First-principles data

* reaction Ta(Cp)* → Ta(cyclo[CCHCHCHCH])* + H* on Si-terminated TaSi2(10-12): r²SCAN+rVV10//rev-vdW-DF2 (remark: the same calculation in rev-vdW-DF2 missed its lab check) activation barrier from the adsorbed reactant 1.84 eV
* gaseous MoI3, name: molybdenum triiodide: CCSD(T)//ωB97X-D3(BJ) (remark: not checked against measurements; probably a little low, as the bonds to iodine come out too short) vertical electron affinity 2.39 eV, anion vertical detachment energy 3.20 eV